Simulation summary

W_Si at the Si core of the basal-plane 90° Shockley partial dislocation in SiC (P6_3mc) (4H polytype, Burgers vector 1/3⟨1-100⟩, line along ⟨11-20⟩, glide plane (0001), core structure: glide set, with the single-period reconstruction, one defect per 12.3 Å of line) was studied in r2SCAN, where its dNN(W) at the dislocation core, q = 0 equals 1.99 angstrom, its Löwdin charge on W at the dislocation core in charge state 0 equals 0.86 e, its Hirshfeld moment on the W atom at the dislocation core (q = 0) equals 1.06 μ_B, its separation between the most favourable binding site and the centre of the dislocation core in charge state 0 equals 1.2 angstrom and its percentage excess in Voronoi volume, in the pristine core, at its preferred site in charge state 0 equals 10.5 %.
an extra W atom in amorphous Al3O3N (charge +3, mean over cells' lowest sites) was studied in r2SCAN (remark: this method missed its lab check; a learned potential made the glass), where its NN distance around W equals 1.90 angstrom.